GGA-PBEsol run on YSO in C2/m, Cm configuration, 54% heteroatomic pairs finished: crystallographic density D_x = 4.409 g/cm^3, mean nearest-neighbour distance = 2.175 angstrom
GGA-PBEsol run on erbium iridium silicide (ErIrSi₃) in I4mm finished: crystallographic density D_x = 8.787 g/cm^3, mean nearest-neighbour distance = 2.473 angstrom, length of lattice vector a = 4.137 angstrom, lattice parameter c = 9.797 angstrom, average distance from the Er site to its 17 nearest neighbors = 3.198 angstrom
r2SCAN+D3(BJ) run on Mo₃S₄Se₂ in P3m1 finished: crystallographic density D_x = 5.503 g/cm^3, mean nearest-neighbour distance = 2.443 angstrom, length of lattice vector a = 3.211 angstrom, lattice parameter c = 19.40 angstrom, average distance from the Mo site to its 6 nearest neighbors = 2.443 angstrom
r²SCAN run on molybdenum ruthenium silicide (MoRuSi) in Pnma finished: crystallographic density D_x = 8.943 g/cm^3, mean nearest-neighbour distance = 2.443 angstrom, length of lattice vector a = 6.239 angstrom, b-axis lattice constant = 3.762 angstrom, lattice parameter c = 7.124 angstrom, average distance from the Ru site to its 4 nearest neighbors = 2.372 angstrom
GGA-PBEsol run on sodium zinc tin selenide (Na₂ZnSnSe₄) in I4̄2m finished: crystallographic density D_x = 4.836 g/cm^3, mean nearest-neighbour distance = 2.681 angstrom, length of lattice vector a = 7.590 angstrom, lattice parameter c = 6.509 angstrom, average distance from the Na site to its 10 nearest neighbors = 3.233 angstrom
r²SCAN run on Mo-V compound Mo₄V in I4/m finished: crystallographic density D_x = 9.505 g/cm^3, mean nearest-neighbour distance = 2.693 angstrom, length of lattice vector a = 6.973 angstrom, lattice parameter c = 3.124 angstrom, average distance from the V site to its 8 nearest neighbors = 2.693 angstrom
GGA-PBEsol run on L12 TiCo₃, +1.5% equibiaxial strain in (110) finished: crystallographic density D_x = 8.133 g/cm^3, mean nearest-neighbour distance = 2.490 angstrom, shortest Ti–X distance (X in the first shell) = 2.490 angstrom, maximum distance from Ti to its first-shell neighbors = 2.552 angstrom, strain perpendicular to the (110) plane = -0.949 %
r²SCAN run on GaSb in Pa-3 finished: crystallographic density D_x = 5.998 g/cm^3, mean nearest-neighbour distance = 2.631 angstrom, length of lattice vector a = 7.513 angstrom, average distance from the Sb site to its 4 nearest neighbors = 2.689 angstrom; vs observed: GaSb (zincblende, F-43m): density = 5.62 g/cm³
GGA-PBEsol run on NaCdI3 in R-3 finished: crystallographic density D_x = 4.812 g/cm^3, mean nearest-neighbour distance = 2.993 angstrom, length of lattice vector a = 7.617 angstrom, lattice parameter c = 21.27 angstrom, average distance from the I site to its 4 nearest neighbors = 3.082 angstrom
r²SCAN run on Sc₄PSeS₂ in Cmmm finished: crystallographic density D_x = 3.911 g/cm^3, mean nearest-neighbour distance = 2.603 angstrom
r²SCAN run on ZrSi₃C₂Ge₂ in P4̄m2 finished: crystallographic density D_x = 4.692 g/cm^3, mean nearest-neighbour distance = 2.136 angstrom, length of lattice vector a = 3.101 angstrom, lattice parameter c = 12.69 angstrom, average distance from the Zr site to its 8 nearest neighbors = 2.947 angstrom
HSE run on BaSbO3 in C2/m finished: crystallographic density D_x = 6.735 g/cm^3, mean nearest-neighbour distance = 2.187 angstrom, length of lattice vector a = 10.36 angstrom, b-axis lattice constant = 5.976 angstrom, lattice parameter c = 5.999 angstrom, conventional-cell β = 125.3 deg